Q: What does optB88-vdW give for trigonal GeBi₂Sb₂Te₇ (P3m1) (ε_biax = -0.8% in the (0001) plane)?
A: The hole effective mass (harmonic mean over directions) is 0.105 mₑ, the total energy per atom referenced to zero strain is 0.878 meV atom⁻¹ and the avg. in-plane stress (+ = tension) is -0.516 GPa.

Q: What does GLLB-SC give for monoclinic Pb₆SeTe₅ (C2/m) (ε_biax = -1.2% in the (100) plane)?
A: The hole effective mass (harmonic mean over directions) is 0.145 mₑ.

Q: What does PBEsol give for cubic Ti₄PdPt₃Sn₄ (P4̄3m)?
A: The hole effective mass (harmonic mean over directions) is 0.778 mₑ.

Q: What does revPBE give for orthorhombic CsSnClI₂ (Pmmm) (-1% strain applied along the [010] axis)?
A: The hole effective mass (harmonic mean over directions) is 0.440 mₑ, the total energy per atom referenced to zero strain is 0.616 meV atom⁻¹ and the uniaxial stress σ (positive in tension) is -0.404 GPa.

Q: What does GFN1-xTB (tight binding) give for hexagonal ordered Mo₀.₅W₀.₅S₂ (P6̄m2) (ε_biax = +0.8% in the (0001) plane) (remark: doubtful: it relaxed to a cell whose proportions differ from the given one's by over 8%)?
A: The hole effective mass (harmonic mean over directions) is 0.696 mₑ, the total energy per atom referenced to zero strain is 1.485 meV atom⁻¹ and the avg. in-plane stress (+ = tension) is 1.676 GPa.

Task: estimate the PBE result for trigonal Sc₂InGaN₄ (P3m1).
Answer: hole effective mass (harmonic mean over directions) 0.621 mₑ

Task: estimate the PBEsol result for Ga2AlAs3 (P63mc).
Answer: hole effective mass (harmonic mean over directions) 0.134 mₑ

Q: What does r²SCAN give for tetragonal Lu₂CH₂ (I4̄m2)?
A: The hole effective mass (harmonic mean over directions) is 0.522 mₑ.

Q: What does r²SCAN give for cubic perovskite YAlO3 (Pm-3m)?
A: The hole effective mass (harmonic mean over directions) is 0.760 mₑ.

Q: What does PBEsol give for hexagonal ScZn₂Se₃F (P6̄m2)?
A: The hole effective mass (harmonic mean over directions) is 0.452 mₑ.

Task: estimate the mBJ result for rhombohedral ordered In₁.₅Ga₀.₅O₃ (R3) (remark: doubtful).
Answer: hole effective mass (harmonic mean over directions) 2.056 mₑ

Q: What does PBEsol give for geikielite (MgTiO₃) (R3̄) (at a pressure of 2.5 GPa) (remark: doubtful)?
A: The hole effective mass (harmonic mean over directions) is 2.398 mₑ.

Task: estimate the PBEsol result for a two-dimensional crystal of ordered Hf₀.₅Zr₀.₅S₂.
Answer: hole effective mass (harmonic mean over directions) 0.241 mₑ

Q: What does PBEsol give for orthorhombic YScAlN₃ (Imm2) (ε_biax = +3.6% in the (001) plane)?
A: The hole effective mass (harmonic mean over directions) is 0.438 mₑ, the total energy per atom referenced to zero strain is 37.40 meV atom⁻¹ and the avg. in-plane stress (+ = tension) is 13.98 GPa.

Task: estimate the PBEsol result for tetragonal Pb₃ZrTi₂O₉ (P4mm) (under biaxial strain of +3% in the (001) plane, other dimensions fixed).
Answer: hole effective mass (harmonic mean over directions) 0.585 mₑ, total energy per atom referenced to zero strain 21.41 meV atom⁻¹ and avg. in-plane stress (+ = tension) 8.476 GPa

Q: What does GLLB-SC give for antifluorite Mg2Ge (Fm-3m) (at 2 GPa)?
A: The hole effective mass (harmonic mean over directions) is 0.221 mₑ.
Measurements on Mg2Ge (Fm-3m) at ambient pressure find a hole mass of 0.31 m_e.

Task: estimate the PBEsol result for a two-dimensional crystal of GeP (+0.5% in-plane biaxial strain).
Answer: hole effective mass (harmonic mean over directions) 0.504 mₑ, total energy per atom referenced to zero strain 0.463 meV atom⁻¹ and mean in-plane 2D stress (positive = tensile) 0.482 N/m

Task: estimate the PBE result for Y2InN3 (P-3m1) (remark: doubtful).
Answer: hole effective mass (harmonic mean over directions) 0.563 mₑ

Q: What does PBE give for a sheet of Bi4Te3Se3 (+1.5% biaxial strain in its plane)?
A: The hole effective mass (harmonic mean over directions) is 1.442 mₑ.

Q: What does PBEsol give for tetragonal CaPbHf₂O₆ (P4/mmm) (remark: doubtful)?
A: The hole effective mass (harmonic mean over directions) is 1.930 mₑ.

Task: estimate the r²SCAN+D4 result for trigonal Al₄TeSeS₂ (P3m1).
Answer: hole effective mass (harmonic mean over directions) 0.312 mₑ

Q: What does PBE give for AlGa3O6 (Cm) (+2% biaxial strain in the (010) plane)?
A: The hole effective mass (harmonic mean over directions) is 3.488 mₑ.

Q: What does PBE give for monoclinic Sc₂AlN₃ (C2/m) (-4.5% axial strain along [100] at fixed cross-section) (remark: doubtful: the gap is so narrow that the bands may be inverted)?
A: The hole effective mass (harmonic mean over directions) is 0.415 mₑ.

Task: estimate the PBE result for a sheet of AuI.
Answer: hole effective mass (harmonic mean over directions) 0.443 mₑ and mean 2D Young's modulus 5.57 N/m